Calculated properties

With MACE-MPA-0 (machine-learned potential), we obtain for MgRhCuZn (Pmmm) a V/N of 14.3 Å³/atom.
With GGA-PBEsol, we obtain for Au2ZnSiSe2Te2 (C2) a lowest zone-centre optic mode frequency (negative when imaginary) of 34.64 cm-1, a ⟨ε∞⟩ of 12.23 and a polarization-averaged long-wavelength refractive index of 3.498.